Calculated properties

Task: estimate the revPBE+D3 result for KRbBrI [P4/mmm].
Answer: CBM effective mass 0.39 m_e

Task: estimate the GGA-PBE result for PbSi₅Ge₆ [C2] (remark: doubtful).
Answer: CBM effective mass 0.12 m_e

Q: What does GGA-PBE give for Hf₂BaCaO₆ [P4/mmm]?
A: The CBM effective mass is 0.49 m_e.

Task: estimate the WC result for PbGe₂C₃ [P3m1].
Answer: CBM effective mass 0.11 m_e

Q: What does LAK give for InAlCdTe₄ [I4̄]?
A: The CBM effective mass is 0.50 m_e.

Q: What does GGA-PBEsol give for MgCdZnO3 [P3m1] (-1% biaxial strain in the (0001) plane)?
A: The CBM effective mass is 0.20 m_e.

Q: What does AM05 give for Al₂ScN₃ [P6₃mc] (lattice parameters set to GaAl₂N₃ values)?
A: The CBM effective mass is 0.93 m_e.

Q: What does r²SCAN give for ZrAl₂BaO₆ [R32] (remark: doubtful)?
A: The CBM effective mass is 1.59 m_e.